We ran r2SCAN+U on monoclinic SrCaNiWO<sub>6</sub> (Pc) and found that its volume per atom is 11.9 Å^3/atom.